First-principles data

| formula | case | method | remark | result |
|---|---|---|---|---|
| vapor-phase ligand metathesis of NbCl₅ with SiH(CH₃)₃ giving NbHCl₄ and SiCl(CH₃)₃ | - | ωB97X-D3(BJ) | - | reacting Nb-Cl bond length in reactant 1 2.30 Å; Mayer bond index for the Nb-Cl bond that reacts in the first reactant 1.13; first reactant's Hirshfeld charge on niobium 0.74 e; reacting Si-H bond distance in reactant 2 1.49 Å; Si–H Mayer bond order in the second reactant (reacting bond) 0.94; silicon partial charge in reactant 2 (Hirshfeld scheme) 0.36 e |
| protonolysis reaction NbCl₅(g) + H₂O₂(g) → Nb(OOH)Cl₄(g) + HCl(g) | - | ωB97X-D3(BJ) | - | reacting Nb-Cl bond length in reactant 1 2.30 Å; Mayer bond index for the Nb-Cl bond that reacts in the first reactant 1.13; first reactant's Hirshfeld charge on niobium 0.74 e; reacting H-O bond distance in reactant 2 0.97 Å; H–O Mayer bond order in the second reactant (reacting bond) 0.98 |
| gaseous NbCl2 | name: niobium dichloride | ωB97X-D3(BJ) | - | center–ligand internuclear distance R(Nb–Cl) 2.298 Å; ∠Cl–Nb–Cl 162 deg |
| transition state for gas-phase ligand exchange between NbCl₅ and SiH₂I₂ to give NbCl₄I and SiH₂ClI | singlet path | ωB97X-D3(BJ) | - | bond-breaking Nb···Cl distance 2.58 Å; Mayer bond order of the breaking Nb–Cl bond 0.57; bond-breaking Si···I distance 2.71 Å; Mayer bond order of the breaking Si–I bond 0.64; distance between the Nb and I atoms of the bond being made 2.81 Å; Mayer bond order of the incipient Nb···I bond 0.79 |
| TS(NbCl₅ + SiH₄ → Nb(SiH₃)Cl₄ + HCl, gas-phase silylation) | singlet path | ωB97X-D3(BJ) | - | bond-breaking Nb···Cl distance 2.77 Å; Mayer bond order of the breaking Nb–Cl bond 0.49; bond-breaking H···Si distance 1.93 Å; Mayer bond order of the breaking H–Si bond 0.17; distance between the Nb and Si atoms of the bond being made 2.66 Å; Mayer bond order of the incipient Nb···Si bond 0.82 |
| the gas-phase protolysis Nb((CH3)3CN)(N(CH3)2)3 + HCl → Nb((CH3)3CN)(N(CH3)2)2Cl + HN(CH3)2 | - | ωB97X-D3(BJ) | - | distance between the newly bonded Nb and Cl atoms in the first product 2.36 Å; Mayer bond order (MBO) of the newly formed Nb–Cl bond in the first product 0.91; partial atomic charge (Hirshfeld) on Nb in product 1 0.74 e; new H–N bond length in the second product 1.01 Å; BO_Mayer(H–N) of the new bond in product 2 0.98 |
| vapor-phase ligand metathesis of NbCl₅ with SiH₂Cl₂ giving NbHCl₄ and SiHCl₃ | - | ωB97X-D3(BJ) | - | reacting Nb-Cl bond length in reactant 1 2.30 Å; Mayer bond index for the Nb-Cl bond that reacts in the first reactant 1.13; first reactant's Hirshfeld charge on niobium 0.74 e; reacting Si-H bond distance in reactant 2 1.47 Å; Si–H Mayer bond order in the second reactant (reacting bond) 0.94; silicon partial charge in reactant 2 (Hirshfeld scheme) 0.35 e |
| gaseous NbCl4⁺ | singlet, cation of: niobium tetrachloride | ωB97X-D3(BJ) | - | center–ligand internuclear distance R(Nb–Cl) 2.187 Å; smallest angle subtended at niobium by two bonded chlorine atoms 109 deg; ∠(Cl–Nb–Cl)_max 110 deg |
| an intermediate of the gas-phase protolysis NbCl5 + N2H4 → Nb(NH2NH)Cl4 + HCl | singlet, whose only reacting bonds are the old H-N and the new Nb-N | ωB97X-D3(BJ) | - | distance between the Nb and Cl atoms whose bond is broken in the reaction 4.29 Å; MBO of the Nb–Cl bond that breaks in the reaction 0.04; distance between the H and N atoms whose bond is broken in the reaction 1.07 Å; MBO of the H–N bond that breaks in the reaction 0.78; r_Nb–N (bond formed during the reaction) 2.16 Å; Mayer bond order of the Nb–N bond formed in the reaction 1.23 |
| formation of Nb(SiClF₂)Cl₄ from NbCl₅ and SiF₂ via gas-phase insertion | - | ωB97X-D3(BJ) | - | reacting Nb-Cl bond length in reactant 1 2.30 Å; Mayer bond index for the Nb-Cl bond that reacts in the first reactant 1.13; first reactant's Hirshfeld charge on niobium 0.74 e |
| the transition state of the gas-phase protolysis NbCl5 + (CH3)2NNH2 → Nb(CH3N(CH3)NH)Cl4 + HCl | singlet path | ωB97X-D3(BJ) | - | bond-breaking Nb···Cl distance 2.74 Å; Mayer bond order of the breaking Nb–Cl bond 0.52; bond-breaking H···N distance 1.35 Å; Mayer bond order of the breaking H–N bond 0.29; distance between the Nb and N atoms of the bond being made 2.11 Å; Mayer bond order of the incipient Nb···N bond 1.16 |
| entrance-channel complex for gas-phase formation of Nb(SiClF₂)Cl₄ from NbCl₅ and SiF₂ by insertion | singlet | ωB97X-D3(BJ) | - | distance between the Nb and Cl atoms whose bond is broken in the reaction 2.47 Å; MBO of the Nb–Cl bond that breaks in the reaction 0.73; r_Nb–Si (bond formed during the reaction) 3.37 Å; Mayer bond order of the Nb–Si bond formed in the reaction 0.05; r_Si–Cl (bond formed during the reaction) 2.50 Å; Mayer bond order of the Si–Cl bond formed in the reaction 0.46 |
| gas-phase ligand exchange Nb((CH3)3CN)(N(CH3)2)3 + AlCl3 → Nb((CH3)3CN)(N(CH3)2)2Cl + Al(N(CH3)2)Cl2 | - | ωB97X-D3(BJ) | - | distance between the newly bonded Nb and Cl atoms in the first product 2.36 Å; Mayer bond order (MBO) of the newly formed Nb–Cl bond in the first product 0.91; partial atomic charge (Hirshfeld) on Nb in product 1 0.74 e; new Al–N bond length in the second product 1.75 Å; BO_Mayer(Al–N) of the new bond in product 2 1.25; Hirshfeld charge of the aluminum atom in the second product 0.55 e |
| gaseous NbCl⁻ | sextet, anion of: niobium monochloride | ωB97X-D3(BJ) | a ground state's spin is unsure | Nb–Cl separation 2.454 Å |
| vapor-phase ligand metathesis of NbI₅ with AlCl₃ giving NbClI₄ and AlCl₂I | - | ωB97X-D3(BJ) | - | distance between the newly bonded Nb and Cl atoms in the first product 2.30 Å; Mayer bond order (MBO) of the newly formed Nb–Cl bond in the first product 1.17; partial atomic charge (Hirshfeld) on Nb in product 1 0.51 e |
| the transition state of the gas-phase ligand exchange Nb(CH3)3Cl2 + Si2H6 → NbH(CH3)3Cl + SiH3SiH2Cl | singlet path | ωB97X-D3(BJ) | - | bond-breaking Nb···Cl distance 2.57 Å; Mayer bond order of the breaking Nb–Cl bond 0.61; bond-breaking Si···H distance 1.63 Å; Mayer bond order of the breaking Si–H bond 0.41; distance between the Nb and H atoms of the bond being made 1.82 Å; Mayer bond order of the incipient Nb···H bond 0.47 |